Computed values

amorphous indium gallium oxide with an atomic In:Ga ratio of 1:5, O atom (bonded to 3 Ga; 3.55 Å from the defect) at interstitial H (charge +1; as a hydroxyl; nearest metals Ga at 2.4 Å, Ga at 2.5 Å, In at 2.7 Å, Ga at 2.8 Å and Ga at 3.0 Å) / DFT (r2SCAN) (remark: such values missed their lab check; a learned potential made the glass) / ¹⁷O QCC (C_Q) 4.91 MHz / η (EFG) 0.45
amorphous In-Ga-Zn oxide (In:Ga:Zn = 3:1:1), O atom (bonded to 2 In and 1 Ga at 1.88 to 2.15 Å) (the lower in coupling of 2 such), defect-free, quenched sample 4 / LAK on r2SCAN geometries (remark: such values missed their lab check; a learned potential made the glass) / ¹⁷O QCC (C_Q) 2.31 MHz
amorphous In-Ga-Zn oxide (In:Ga:Zn = 3:1:2), O atom (bonded to 2 In and 2 Zn; 3.56 Å from the defect) at an O vacancy holding two H (charge +2; as one H on metal and a hydroxyl; the missing O was bonded to 2 In and 1 Ga; nearest metals In at 2.1 Å, In at 2.4 Å, Ga at 2.4 Å, Ga at 3.2 Å and Zn at 3.5 Å) / DFT (r2SCAN) (remark: such values missed their lab check; a learned potential made the glass; the sign means little, as η is near 1) / ¹⁷O QCC (C_Q) 3.05 MHz / η (EFG) 0.94
amorphous phase of In-Ga-Zn-O with 10:1:1 cation stoichiometry, O atom (bonded to 2 In and 1 Ga; 3.38 Å from the defect) at interstitial H (charge -1; as a hydroxyl; nearest metals In at 2.5 Å, In at 2.8 Å, In at 2.8 Å, Ga at 2.8 Å and Zn at 2.9 Å) / DFT (r2SCAN) (remark: such values missed their lab check; a learned potential made the glass; it may ionize in a larger cell; metals trap two of the electrons, and in HSE06 such forms are almost never as stable as charge +1; includes a lasting rearrangement of the glass) / ¹⁷O QCC (C_Q) 4.88 MHz / η (EFG) 0.26